Computed values

monoclinic HfO2, niobium–vacancy complex (Nb_Hf–v_O), charge -3, spin 1, on the O site with 3 Hf at a mean 2.08 Å, about C1 symmetry, nucleus: Nb with 4 O at 2.10 to 2.24 Å and 1 Hf at 2.78 Å, part of the defect and with the most spin
functional: PBEsol on HSE06 geometries
remark: the ground state is unsure
site spin magnetisation (Voronoi-cell integration): 1.240 electrons